With PET-OMat-S (machine-learned potential), we obtain for Mo substituting for Ti in L12 TiPt3 (Pm-3m) (1 in 8) a substitutional energy of 3.01 eV.

With DFT-r2SCAN, we obtain for a Sc-on-Ta substitution in Zr2TaMoC4 (P1) (1 in every 4 substituted) a substitutional energy of -0.48 eV.

With DFT-PBEsol, we obtain for a Zn-on-Bi substitution in YBiO3 (C2/c) (1 in every 8 substituted) a substitutional energy of 1.46 eV.

With DFT (LDA), we obtain for a vanadium-on-Si substitution (site 5 of 5) in 15R-silicon carbide (1 in every 35 substituted) (remark: doubtful: it includes the strain energy of another functional's geometry) a substitutional energy of 2.67 eV.

With DFT-HSE06, we obtain for a Sn-on-Sb substitution in Zr4Bi2Sb (I-42d) (1 in every 4 substituted) (remark: doubtful: it includes the strain energy of another functional's geometry) a substitutional energy of 0.49 eV.

Calculations on a K-on-Rb substitution in CsRbBr2F2 (I4mm) (1 in every 5 substituted) with DFT-r2SCAN yield a substitutional energy of 0.07 eV.

With rev-vdW-DF2, we obtain for a Sn-on-Al substitution in Mg2Al2Se5 (P-3m1) (1 in every 8 substituted) a substitutional energy of 2.04 eV.

Calculations on Bi substituting for Sb in AgSbO3 (C2/m) (1 in 6) with r²SCAN+D4 yield a substitutional energy of 2.47 eV.

With DFT-PBEsol, we obtain for a Zn-on-Sn substitution (site 3 of 3) in Mg6Sn5Bi (C2/m) (1 in every 10 substituted) a substitutional energy of 0.35 eV.

With DFT-r2SCAN, we obtain for a Sb-on-Fe substitution in FePt3 (P4/mmm) (1 in every 8 substituted) a substitutional energy of 0.56 eV.

Calculations on a Hf-on-Zr substitution (8-fold site) in Zr5Ir3 (P6_3/mcm) (1 in every 20 substituted) with MS-PBEl (remark: doubtful: it includes the strain energy of another functional's geometry) yield a substitutional energy of -0.13 eV.

With DFT-HSE06, we obtain for a Mo-on-Nb substitution (next to 6 Nb and 2 Ti) in TiNb8 (I4/mmm) (1 in every 24 substituted) a substitutional energy of -0.33 eV.

Calculations on a Ga-on-B substitution in lithium tetracyanoborate (P-43m) (1 in every 4 substituted) with DFT-PBEsol yield a substitutional energy of 1.35 eV.

With DFT-r2SCAN, we obtain for Si substituting for Sb in Ag3SbTe4 (Pmn21) (1 in 4) a substitutional energy of -0.35 eV.

With r²SCAN+D3(BJ), we obtain for a La-on-Ti substitution in titanium trisulfide (P2_1/m) (1 in every 8 substituted) a substitutional energy of -0.19 eV.

Calculations on a Pd-on-Al substitution in A15 Mo3Al (Pm-3n) (1 in every 8 substituted) with r²SCAN+SOC yield a substitutional energy of 1.62 eV.